Calculated properties

According to ωB97X-D3(BJ), gaseous Mo(CO)2(NH3)⁺ (quartet, cation of: amminedicarbonylmolybdenum) (remark: a ground state's spin is unsure) has a Hirshfeld charge on the Mo atom of 0.60 e, a least positive Hirshfeld charge on one carbonyl ligand of 0.03 e, a most positive Hirshfeld charge on one carbonyl ligand of 0.05 e, a Hirshfeld charge on the ammine ligand of 0.32 e, a Hirshfeld spin population on the Mo atom of 2.67 and a lowest Hirshfeld spin population on one carbonyl ligand of 0.13.
According to ωB97X-D3(BJ), gaseous MoCl2(CO)2⁻ (doublet, anion of: dicarbonyldichloromolybdenum) has a Hirshfeld charge on the Mo atom of 0.35 e, a Hirshfeld charge on each Cl atom of -0.39 e, a Hirshfeld charge on each carbonyl ligand of -0.29 e, a Hirshfeld spin population on the Mo atom of 0.73, a Hirshfeld spin population on each Cl atom of 0.06 and a Hirshfeld spin population on each carbonyl ligand of 0.08.